Simulation summary

Formula & Method & Remark & Result \\
\hline
tetragonal WSi2 (110)/orthorhombic HfGe2 (010) & r²SCAN+rVV10 & - & work of separation 3.38 J/m²; shortest distance across 2.60 Å; contact potential 0.46 eV \\
CuZn (110)/KBr (001) (rock salt structure) stack & r²SCAN+rVV10 & this method failed a lab check: a work of adhesion's change between two substrates & work of separation 0.32 J/m²; work of adhesion (at most twice the metal's surface energy) 0.32 J/m²; contact angle 143 degrees \\